Computed values

Formula & Space group & Method & Remark & Compression modulus [GPa] \\
\hline
TaRuGe & P-6m2 & PET-OMAD-S (machine-learned potential) & - & 220 \\
triclinic GaIn$_3$S$_6$ & P1 & PET-OMat-S+D3(BJ) (machine-learned potential) & - & 30 \\
monoclinic Au$_4$HfHg & C2/m & MACE-MPA-0 (machine-learned potential) & doubtful: it relaxed to a cell whose proportions differ from the given one's by over 8% & 98 \\
trigonal O$_4$Ti$_7$Zr & P3m1 & SevenNet-l3i5 (machine-learned potential) & - & 189 \\
rhombohedral Ag$_3$Ga$_3$Mg & R$\bar{3}$ & DFT-PBEsol & - & 69 \\
tetragonal Au$_3$BaMg$_2$ & P4/mmm & DFT-PBEsol & - & 65 \\
monoclinic AuNSr$_2$ & P2$_1$/m & DFT-PBEsol & - & 53 \\
tetragonal Br$_4$Cs$_2$I$_2$Tc & I4/mmm & DFT-PBEsol & - & 13 \\
rhombohedral Au$_2$Sb$_2$Sn & R$\bar{3}$m & DFT-PBEsol & - & 85 \\
tetragonal Al$_2$WZn & I$\bar{4}$m2 & PET-MAD-S 1.6 (machine-learned potential) & - & 158 \\
trigonal Co$_7$Ni$_3$Pd$_4$ & P3m1 & EAM (force field) & - & 166 \\
orthorhombic Al$_6$CoRh$_2$Ru$_3$ & Cmmm & PET-OMat-S (machine-learned potential) & - & 188 \\